First-principles data

Within AM05, CaH4Se2Br2 (space group C2/m) is found to have a cell volume per atom of 24.6 Å^3/atom. Within r²SCAN, monoclinic Al4GeO8 (space group C2/m) (ε_[100] = +2%, uniaxial) is found to have a frequency of the lowest Γ-point optical mode (negative values denote imaginary frequencies) of 173.1 cm-1, a relative permittivity εr (electronic contribution, averaged over directions) of 3.021 and a direction-averaged n(0) of 1.738. H3F2 (space group P1) was studied in r²SCAN+D3(BJ), where its density ρ equals 1.222 g cm⁻³, its mean distance to the closest neighbouring atom equals 0.932 angstrom and its shortest H nearest-neighbour distance equals 0.743 angstrom. Within r²SCAN, cubic Sr3ZnO (space group Pm-3m) is found to have a formation energy per atom of -1.19 eV/atom.